Calculated properties

ωB97M-V/SMD//B3LYP-D4 predicts that the aqueous cleavage of the Si-O bond of Si(C2H5)(OH)2-OSiH3 (a cluster model of a low-k film or a silane's monolayer) by water (helped by H3PO4) (3 further explicit waters, etchant at 1 mol/L, associative path) (remark: this method missed its lab check) has an electronic energy of the reactant complex relative to the separated reactants of -45.0 kJ/mol, an electronic energy of the first transition state relative to the separated reactants (Si-O forms) of 6.8 kJ/mol, an electronic energy of the intermediate relative to the separated reactants (adduct) of 2.0 kJ/mol, an electronic energy of the second transition state relative to the separated reactants (Si-O breaks and 2 H transfers) of 26.7 kJ/mol and an electronic energy of the product complex relative to the separated reactants of -23.3 kJ/mol.
PBEsol + dilute-defect thermodynamics gives interstitial Sc in ScAl (Pm-3m) (having pushed one Al off its site) (remark: not checked against measurements; may not be converged with the cell's size; may depend on the cell's size; it's magnetic in only some functionals) an effective formation energy at low temperature (stoichiometric crystal) of 4.20 eV.
transition-state theory on r²SCAN+rVV10 gives the reaction MoO2Cl2 → MoO2Cl* + Cl* on amorphous HfO2 with no terminating surface groups (1.19 nm² cell, gas at 10 Pa) (remark: this method missed its lab check on sticking probabilities; no saddle was found; one patch of a glass that a learned potential made; the path is probably at a poor site) a log10 of the forward rate per site in s⁻¹, ignoring the reverse reaction (250 °C) of 4.2.
ωB97M-V/SMD//B3LYP-D4 predicts that the reaction Si(OH)3-OH + H2O (Si–O cleavage, aq) (3 further explicit waters, in pure water, associative path) (remark: this method missed its lab check) has an electronic energy of the reactant complex relative to the separated reactants of -37.4 kJ/mol, an electronic energy of the first transition state relative to the separated reactants (Si-O forms) of -0.1 kJ/mol, an electronic energy of the first intermediate relative to the separated reactants (adduct) of -3.8 kJ/mol, an electronic energy of the second transition state relative to the separated reactants (2 H transfers) of 33.1 kJ/mol, an electronic energy of the second intermediate relative to the separated reactants (adduct) of 27.8 kJ/mol and an electronic energy of the third transition state relative to the separated reactants (2 H transfers) of 32.8 kJ/mol.
LAK ΔSCF on r²SCAN geometries gives an O atom (neighbours In at 2.01 Å (which has 5 O), In at 2.06 Å (5 O), In at 2.08 Å (6 O); 2.86 Å from the defect) at an O vacancy holding one H (charge +1; as H on metal; the missing O was bonded to 3 In; nearest metals In at 2.0 Å, In at 2.1 Å, In at 2.2 Å, In at 3.2 Å and Ga at 3.6 Å) in amorphous In-Ga-Zn oxide (In:Ga:Zn = 3:1:1) (remark: not checked against measurements; a learned potential made the glass; without the cell's charged background, about 0.2 eV higher per unit of positive charge) a core-level O 1s binding-energy shift (relative to its element's mean in the defect-free film) of -0.34 eV.
r²SCAN on r²SCAN+rVV10 geometries predicts that a surface Ir atom (bonded to 9 Ir, and to F of the adsorbate; level with the adsorbate-free surface's top heavy atom; one of 2 alike) beside intact adsorbed TiF4 on bare Ir(111) (coverage 0.98 per nm²) has a Bader charge of Ir (ground state) of 0.17 e and a Bader charge of Ir (with the core hole, counting its charge) of 0.00 e.
DFT-r2SCAN gives a Ga dangling bond (backed by three N) near the interface of SiO2 on the polar faces of GaN (0.7 Å into the GaN from interface 1, the Ga face, (0001), of GaN against SiO2, total charge 0, reaction: among the atoms of Ga• + HF, a step that breaks Ga-O, Ga-F, Ga-O and O-H and forms Ga-F and H-H) (remark: one path at one site in one model; a more direct path may be much lower; may include a change elsewhere in the stack; the start was held apart, and is no minimum; more than one step, with one saddle converged; the path dips below its start; the start differs between HSE06 and r2SCAN; only H's modes are counted; not checked against measurements) a zero-point correction to the forward barrier (with hydrogen) of -0.188 eV, a zero-point correction to the forward barrier (with deuterium) of -0.133 eV, a zero-point correction to the reverse barrier (with hydrogen) of -0.155 eV, a zero-point correction to the reverse barrier (with deuterium) of -0.110 eV, a zero-point correction to the reaction energy (with hydrogen) of -0.033 eV and a zero-point correction to the reaction energy (with deuterium) of -0.023 eV.
PBEsol on rescaled r²SCAN geometries gives a freestanding 0.64-nm-thick (100)-oriented thin film of TiN (Fm-3m, cubic) (3 atomic layers, with 5.6 Cl atoms/nm² adsorbed in an ordered layer on the top face) a density of states at the Fermi level (per atom of the conductor) of 0.321 states/(eV atom).
r²SCAN+rVV10 gives wurtzite-structure Zn0.67Mg0.33O with 8.33% of its cation sites occupied by Sr (stress-free, one quasi-random Zn28Mg16Sr4O48 cell) (remark: not checked against measurements) a lattice constant a of 3.302 Å and a lattice constant c of 5.197 Å.
r²SCAN with HSE06 band edges gives substitutional La on the Ge site in ordered Ge0.25Si0.75 (P-4m2, tetragonal) (an ordered alloy, with the pure elements as reservoirs) (remark: not converged with the cell's size; not checked against measurements) a formation energy with Fermi level in mid gap of 2.43 eV and a most stable charge with Fermi level in mid gap of 1 e.
r²SCAN+rVV10 predicts that one Pd atom on free-standing monolayer 1H-MoTe2 with two Te vacancies, one in each face and as close as they can be (where it lands) has a Bader charge of Pd of -0.25 e, a Hirshfeld moment of Pd of 0.00 μB, a net spin moment of 0 μB and a shortest Pd-Mo distance of 2.69 Å.
rev-vdW-DF2 gives MoF5(ads) on Si-terminated t-MoSi2(112) (F precoverage = 9.7 nm⁻²) (1.24 nm² cell) (remark: the surface itself rearranges; the layer rearranges into a higher form than its reference, and a lower one may exist; an adsorbed state may be short-lived; it may split as it lands; may include a further rebuilding of the surface) a shortest bond from adsorbate Mo to surface Mo of 2.58 Å, a shortest bond from adsorbate Mo to surface Si of 2.79 Å, a shortest bond from adsorbate F to surface Si of 1.72 Å and a longest Mo-F bond length within the adsorbate of 2.19 Å.